DFT results

| compound | symmetry | case | theory | calculated smallest direct gap [eV] |
|---|---|---|---|---|
| rhombohedral SrBaTe2O8 | R-3, rhombohedral | - | MS-PBEl | 2.979 |
| PS | C2/c | - | HLE16 | 2.771 |
| orthorhombic SiSSe | Cmmm, orthorhombic | - | DD-RSH-CAM | 3.685 |
| monoclinic Sr4BaN2O2 | C2/m, monoclinic | - | r²SCAN | 0.911 |
| NaCaLaF6 | P3 | - | DD-RSH-CAM | 13.53 |
| rhombohedral Zn4CdSe4Te | R3m, rhombohedral | under an applied pressure of 0.5 GPa | r²SCAN | 0.258 |
| monoclinic calcium dioxide (CaO2) | C2/c, monoclinic | - | evGW@r2SCAN | 7.458 |
| rhombohedral MoLi3O3F3 | R3, rhombohedral | (0001) in-plane biaxial strain of +1% | DD-PBE0 | 7.467 |